Computed values

compound; case; theory; remark; result
aqueous-phase Si–N bond breaking by H₃PO₄ in silicon nitride modeled by the Si(NHSiH₃)F₂-NHSiH₃ cluster; 3 further explicit waters, etchant at 1 mol/L, associative path; ωB97M-V/C-PCM//B3LYP-D4; "this method missed its lab check; ωB97M-V's Si-N barriers are far below those from measured etch rates"; "Gibbs energy barrier at 25 °C (largest rise from the reactants or any minimum reached first) 45.2 kJ/mol; log10 of the Eyring rate per bond in s⁻¹ (25 °C, 1 mol/L of etchant) 4.9"
aqueous Si–N bond cleavage in Si(OH)₃-N(SiH₃)₂ (Si3N4 cluster model) by H2O with the assistance of H₂SO₄; 3 further explicit waters, etchant at 1 mol/L, its parts already together, an alternative to the lowest path found, associative path; ωB97M-V/C-PCM//B3LYP-D4; "this method missed its lab check; ωB97M-V's Si-N barriers are far below those from measured etch rates"; Gibbs energy barrier at 25 °C (largest rise from the reactants or any minimum reached first) 41.3 kJ/mol
aqueous cleavage of the B-N bond of B(OH)2-NHB(NH2)2 (a cluster model of boron nitride) by HF; 3 further explicit waters, etchant at 1 mol/L, an alternative to the lowest path found, associative path; r²SCAN-D4/SMD//B3LYP-D4; this method missed its lab check; Gibbs energy barrier at 25 °C (largest rise from the reactants or any minimum reached first) 44.8 kJ/mol
aqueous-phase Si–N bond breaking by H₃PO₄ in silicon nitride modeled by the Si(NH₂)₂(OH)-NHSiH₃ cluster; 3 further explicit waters, etchant at 1 mol/L, an alternative to the lowest path found, associative path; ωB97M-V/C-PCM//B3LYP-D4; "this method missed its lab check; ωB97M-V's Si-N barriers are far below those from measured etch rates"; Gibbs energy barrier at 25 °C (largest rise from the reactants or any minimum reached first) 77.3 kJ/mol
the aqueous oxidation of the Ge-Ge bond of GeH2(GeH3)-GeH3 (a cluster model of germanium) by H2O2 with HCl; 3 further explicit waters, etchant at 1 mol/L, its parts already together, one-step oxidation; LC-ωPBE-D3(BJ)/SMD//B3LYP-D4; "this method missed its lab check; ωB97M-V's barriers for Ge and SiGe are far above those from measured etch rates"; "Gibbs energy barrier at 25 °C (largest rise from the reactants or any minimum reached first) 182.1 kJ/mol; log10 of the Eyring rate per bond in s⁻¹ (25 °C, 1 mol/L of preassociated etchant) -19.1"
the aqueous oxidation of the Si-Si bond of SiH2(OH)-Si(OH)3 (a cluster model of silicon) by H2O2; 3 further explicit waters, etchant at 1 mol/L, multistep oxidation; DLPNO-CCSD(T)/CBS//B3LYP-D4 plus ωB97M-V/SMD solvation; this method missed its lab check; "Gibbs energy barrier at 25 °C (largest rise from the reactants or any minimum reached first) 94.0 kJ/mol; log10 of the Eyring rate per bond in s⁻¹ (25 °C, 1 mol/L of etchant) -3.7"
oxidation by aqueous HO₂⁻ of the Si-Si bond at a (100)-like Si(OH)₂-Si edge site of the H-terminated Si10 cage model of silicon; 3 further explicit waters, etchant at 1 mol/L, multistep oxidation; ωB97M-V/C-PCM//B3LYP-D4; this method missed its lab check; "Gibbs energy barrier at 25 °C (largest rise from the reactants or any minimum reached first) 35.3 kJ/mol; log10 of the Eyring rate per bond in s⁻¹ (25 °C, 1 mol/L of etchant) 6.6"
reaction of HF₂⁻ with Ge(GeH₃)₂(OH)-H (a germanium cluster model) in water that breaks the Ge–H bond; 3 further explicit waters, etchant at 1 mol/L, associative path; PBE0-D3(BJ)/SMD//B3LYP-D4; "this method missed its lab check; ωB97M-V's barriers for Ge and SiGe are far above those from measured etch rates"; "Gibbs energy barrier at 25 °C (largest rise from the reactants or any minimum reached first) 115.3 kJ/mol; log10 of the Eyring rate per bond in s⁻¹ (25 °C, 1 mol/L of etchant) -7.4"
HF₂⁻-mediated Si–N bond breaking in the Si(NH₂)₃-NHSiH₃ cluster model of silicon nitride in water; 3 further explicit waters, etchant at 1 mol/L, an alternative to the lowest path found, associative path; DLPNO-CCSD(T)/CBS//B3LYP-D4 plus ωB97M-V/SMD solvation; "this method missed its lab check; ωB97M-V's Si-N barriers are far below those from measured etch rates"; Gibbs energy barrier at 25 °C (largest rise from the reactants or any minimum reached first) 78.6 kJ/mol
Ge–H bond-breaking reaction between the F⁻ anion and GeF₃-H with water as solvent; 3 further explicit waters, etchant at 1 mol/L, an alternative to the lowest path found, associative path; ωB97M-V/SMD//B3LYP-D4; "this method missed its lab check; rough, as a constrained structure stands in for a saddle; ωB97M-V's barriers for Ge and SiGe are far above those from measured etch rates"; Gibbs energy barrier at 25 °C (largest rise from the reactants or any minimum reached first) 96.7 kJ/mol
aqueous-phase hydrolysis of the Ga-P linkage by water in the Ga(OH)₂(H₂O)-PH₂ cluster representing GaP; 4 further explicit waters, in pure water, hydrolysis; r²SCAN-D4/SMD//B3LYP-D4; "this method missed its lab check; the metal has fewer neighbors than in many solids, so may react far more easily than its film; the metal may hold too few waters; ωB97M-V's barriers on metals are below measured ones"; "Gibbs energy barrier at 25 °C (largest rise from the reactants or any minimum reached first) 59.1 kJ/mol; log10 of the Eyring rate per bond in s⁻¹ (25 °C, in pure water) 2.4"
Si-O bond breaking by HF + H₃O⁺ (aqueous, SiO_xN_y cluster model Si(NH₂)₂(OH)-OSiH₃); 3 further explicit waters, etchant at 1 mol/L, its parts already together, an alternative to the lowest path found, associative path; PBE0-D3(BJ)/SMD//B3LYP-D4; "this method missed its lab check; rough, as a constrained structure stands in for a saddle"; Gibbs energy barrier at 25 °C (largest rise from the reactants or any minimum reached first) 46.0 kJ/mol
Si-O bond breaking by F⁻(aq) in SiO₂ modeled as a Si(OH)₃-OSi(OH)₃ cluster; no further explicit waters, etchant at 1 mol/L, associative path; DLPNO-CCSD(T)/CBS//B3LYP-D4 plus ωB97M-V/SMD solvation; "this method missed its lab check; with so few waters the separated reactants lie too high, so the etchant seems too reactive"; "Gibbs energy barrier at 25 °C (largest rise from the reactants or any minimum reached first) 38.2 kJ/mol; log10 of the Eyring rate per bond in s⁻¹ (25 °C, 1 mol/L of etchant) 6.1"
aqueous cleavage of the Si-O bond of Si(OH)3-OC2H5 (a cluster model of deposited SiO2) by acid hydrolysis with H3O⁺; 3 further explicit waters, etchant at 1 mol/L, associative path; PBE0-D3(BJ)/SMD//B3LYP-D4; "this method missed its lab check; probably too high, as the hydronium must stay beside the bond"; "Gibbs energy barrier at 25 °C (largest rise from the reactants or any minimum reached first) 69.2 kJ/mol; log10 of the Eyring rate per bond in s⁻¹ (25 °C, 1 mol/L of etchant) 0.7"
aqueous cleavage of the Si-O bond of Si(CH2Cl)(OH)2-OSiH3 (a cluster model of a low-k film or a silane's monolayer) by F⁻; 3 further explicit waters, etchant at 1 mol/L, associative path; r²SCAN-D4/SMD//B3LYP-D4; this method missed its lab check; "Gibbs energy barrier at 25 °C (largest rise from the reactants or any minimum reached first) 52.4 kJ/mol; log10 of the Eyring rate per bond in s⁻¹ (25 °C, 1 mol/L of etchant) 3.6"
the aqueous cleavage of the Ge-Si bond of Ge(SiH3)2F-SiH3 (a cluster model of SiGe) by F⁻; 3 further explicit waters, etchant at 1 mol/L, direct path with no adduct; PBE0-D3(BJ)/SMD//B3LYP-D4; "this method missed its lab check; ωB97M-V's barriers for Ge and SiGe are far above those from measured etch rates"; "Gibbs energy barrier at 25 °C (largest rise from the reactants or any minimum reached first) 151.8 kJ/mol; log10 of the Eyring rate per bond in s⁻¹ (25 °C, 1 mol/L of etchant) -13.8"
the aqueous oxidation of the Si-Ge bond of Si(GeH3)3-GeH3 (a cluster model of SiGe) by H2O2; 3 further explicit waters, etchant at 1 mol/L, multistep oxidation; ωB97M-V/C-PCM//B3LYP-D4; "this method missed its lab check; ωB97M-V's barriers for Ge and SiGe are far above those from measured etch rates"; "Gibbs energy barrier at 25 °C (largest rise from the reactants or any minimum reached first) 139.1 kJ/mol; log10 of the Eyring rate per bond in s⁻¹ (25 °C, 1 mol/L of etchant) -11.6"
the aqueous oxidation of the Ge-Ge bond of Ge(OH)3-GeH3 (a cluster model of germanium) by H2O2; 3 further explicit waters, etchant at 1 mol/L, multistep oxidation; ωB97M-V/SMD//B3LYP-D4; "this method missed its lab check; ωB97M-V's barriers for Ge and SiGe are far above those from measured etch rates"; "Gibbs energy barrier at 25 °C (largest rise from the reactants or any minimum reached first) 125.1 kJ/mol; log10 of the Eyring rate per bond in s⁻¹ (25 °C, 1 mol/L of etchant) -9.1; log10 of the second-order Eyring rate constant per bond in L mol⁻¹ s⁻¹ (25 °C, dilute limit) -9.1"
wet-etch step in which HF in water breaks the Zr-O bond of the ZrO₂ cluster model ZrF₃-OZr(OH)₃; 3 further explicit waters, etchant at 1 mol/L, an alternative to the lowest path found, a path on which the metal first binds the new group; PBE0-D3(BJ)/SMD//B3LYP-D4; "this method missed its lab check; the metal has fewer neighbors than in many solids, so may react far more easily than its film; the metal may hold too few waters; ωB97M-V's barriers on metals are below measured ones; forms with a further bridge, which can be much lower, were left out"; Gibbs energy barrier at 25 °C (largest rise from the reactants or any minimum reached first) 50.6 kJ/mol
aqueous SiH₂-Si + H2O reaction (Si–Si cleavage, (100)-like edge of the H-capped Si10 cage); 3 further explicit waters, in pure water, direct path with no adduct; PBE0-D3(BJ)/SMD//B3LYP-D4; "this method missed its lab check; rough, as its top isn't a saddle"; "Gibbs energy barrier at 25 °C (largest rise from the reactants or any minimum reached first) 126.8 kJ/mol; log10 of the Eyring rate per bond in s⁻¹ (25 °C, in pure water) -9.4"
aqueous cleavage of the Si-N bond of SiCl(OH)2-NHSiH3 (a cluster model of nitride with leftover Cl) by acid hydrolysis with H3O⁺; 3 further explicit waters, etchant at 1 mol/L, an alternative to the lowest path found, associative path; PBE0-D3(BJ)/SMD//B3LYP-D4; "this method missed its lab check; ωB97M-V's Si-N barriers are far below those from measured etch rates"; Gibbs energy barrier at 25 °C (largest rise from the reactants or any minimum reached first) 68.9 kJ/mol
cleavage of the Si–N bond by aqueous HF₂⁻ in the Si(CH₃)₃-NHSiH₃ cluster model of SiCN; 3 further explicit waters, etchant at 1 mol/L, associative path; PBE0-D3(BJ)/SMD//B3LYP-D4; "this method missed its lab check; ωB97M-V's Si-N barriers are far below those from measured etch rates"; "Gibbs energy barrier at 25 °C (largest rise from the reactants or any minimum reached first) 84.7 kJ/mol; log10 of the Eyring rate per bond in s⁻¹ (25 °C, 1 mol/L of etchant) -2.0"
wet-etch step in which HF in water breaks the Ge-Sn bond of the GeSn cluster model GeH₃-SnH₃; 3 further explicit waters, etchant at 1 mol/L, direct path with no adduct; DLPNO-CCSD(T)/CBS//B3LYP-D4 plus ωB97M-V/SMD solvation; this method missed its lab check; "Gibbs energy barrier at 25 °C (largest rise from the reactants or any minimum reached first) 158.9 kJ/mol; log10 of the Eyring rate per bond in s⁻¹ (25 °C, 1 mol/L of etchant) -15.1"
Si–O bond-breaking reaction of H₃PO₄ with the gallium silicate cluster Si(OH)₃-OGa(OH)₂(H₂O) in water; 3 further explicit waters, etchant at 1 mol/L, associative path; PBE0-D3(BJ)/SMD//B3LYP-D4; "this method missed its lab check; the metal has fewer neighbors than in many solids, so may react far more easily than its film; the metal may hold too few waters; forms with a further bridge, which can be much lower, were left out"; "Gibbs energy barrier at 25 °C (largest rise from the reactants or any minimum reached first) 58.6 kJ/mol; log10 of the Eyring rate per bond in s⁻¹ (25 °C, 1 mol/L of etchant) 2.5"